Simulation summary

* BaVN3 in Cmcm: DFT (r2SCAN) plasma frequency 0.99 eV, r.m.s. Fermi speed 2.20 ×10⁵ m/s, product of electrical resistivity ρ and carrier mean free path λ 127 ×10⁻¹⁶ Ω m², minimum plasma frequency 0.55 eV, largest principal plasma frequency 1.30 eV, ρ0λ along the best axis 68.2 ×10⁻¹⁶ Ω m²
* Fe2As in P4/nmm: DFT (r2SCAN) plasma frequency 3.94 eV, r.m.s. Fermi speed 4.40 ×10⁵ m/s, product of electrical resistivity ρ and carrier mean free path λ 14.6 ×10⁻¹⁶ Ω m², minimum plasma frequency 2.56 eV, largest principal plasma frequency 4.48 eV, ρ0λ along the best axis 11.7 ×10⁻¹⁶ Ω m²
* rhombohedral La2SeCl2 in R-3m: r2SCAN+rVV10 plasma frequency 3.28 eV, r.m.s. Fermi speed 5.28 ×10⁵ m/s, product of electrical resistivity ρ and carrier mean free path λ 25.3 ×10⁻¹⁶ Ω m², minimum plasma frequency 0.31 eV, largest principal plasma frequency 4.01 eV, ρ0λ along the best axis 16.9 ×10⁻¹⁶ Ω m²
* hexagonal Sr(BF4)3 in P63/m: DFT (r2SCAN) plasma frequency 0.13 eV, r.m.s. Fermi speed 0.09 ×10⁵ m/s, product of electrical resistivity ρ and carrier mean free path λ 291 ×10⁻¹⁶ Ω m², minimum plasma frequency 0.10 eV, largest principal plasma frequency 0.15 eV, ρ0λ along the best axis 246 ×10⁻¹⁶ Ω m²